Simulation summary

Q: What does HSE06 give for Be on Al's site next to S on N's site in wurtzite AlN [P63mc] (charge +1, spin 1/2, about Cs symmetry, nucleus: Al with 4 N at 1.89 to 1.90 Å, 1.9 Å from the atom with the most spin) (remark: the isotropic part lacks core polarization)?
A: The isotropic ²⁷Al hyperfine coupling a is -27.0 MHz and the axial ²⁷Al hyperfine coupling b (A∥ = a + 2b) is 0.83 MHz.

Q: What does PBEsol give for Ru_Al at the RhAl(110)/α-quartz SiO₂(0001) coincidence interface with O-terminated SiO₂ (A = 1.25 nm² per solute, coincidence lattice of 10:6 surface meshes, azimuthal rotation 0°, SiO₂ strained by 0.9% and -1.1%) (remark: not checked against measurements; an idealized interface, with no sites tried inside the SiO2; the partner has distorted)?
A: The segregation energy from a substitutional site in bulk RhAl (negative if bound) (most stable site) is -0.46 eV.

Q: What does rev-vdW-DF2 give for the reaction Ru(cymene)(chd)* + O* → Ru(cyclo[C(C(CH3)2)CHCHC(CH3)CHCH])(chd)* + OH* on Ru(0001) precovered with 5.0 O per nm² (1.59 nm² cell, chd: 1,3-cyclohexadiene, cymene: p-cymene) (remark: this method missed its lab check on clean surfaces' barriers; the clean surface's cell may differ in width)?
A: The energy of the transition state less that on the clean surface, both relative to the gas is 1.15 eV.

Task: estimate the DD-PBE0 result for substitutional Cl at the O site in a-InGaZnO with In:Ga:Zn = 1:3:6 (first shell of the O site before the defect is introduced: Ga at 1.82 Å, Zn at 1.87 and 1.94 Å) (remark: a learned potential made the glass; not checked against measurements; one site in one model).
Answer: Fermi level, counted upwards from the conduction band minimum, at which the ion takes two electrons and parts into a neutral O vacancy and a distant ion (charge +1) -0.75 eV